First-principles data

With r2SCAN ΔSCF, we obtain for a zirconium substitutional on hafnium paired with a nitrogen substitutional on oxygen in monoclinic HfO2 in P2_1/c (charge -1, on the O site with 4 Hf at 2.14 to 2.25 Å, atom: N with 3 Hf at 2.10 to 2.16 Å, 1 Zr at 2.17 Å and 4 O at 2.58 to 2.70 Å, part of the defect) (remark: such values missed their lab check) a ΔEB(N 1s) relative to N_O (q = -1) of 0.01 eV, an initial-state contribution to the N 1s core-level shift relative to substitutional N on the O site in charge state -1 of 0.04 eV and a final-state screening term in ΔEB(N 1s) relative to N_O(q = -1) of -0.03 eV.
Calculations on the reaction O-V(NMe2)3* → O-V(NMe2)(NMeCH2)* + HNMe2 (hydrogen transfer between ligands; following O-H* + V(NMe2)4 → O-V(NMe2)3* + HNMe2; the grafted V is bonded to one O of the surface) on alpha-cristobalite SiO2 (101) surface, single silanol coverage 4.9 /nm² (in-plane supercell area 1.63 nm²) with transition-state theory on r2SCAN+rVV10 (remark: not checked against measurements; the reference surface isn't in its lowest form) yield a decadic logarithm of the kinetic constant in 1/s from the starting configuration of the reaction path at 100 °C of -8.2, a decadic logarithm of the kinetic constant in 1/s from the starting configuration of the reaction path at 200 °C of -3.8, a decadic logarithm of the kinetic constant in 1/s from the starting configuration of the reaction path at 300 °C of -0.9 and a decadic logarithm of the kinetic constant in 1/s from the starting configuration of the reaction path at 400 °C of 1.1.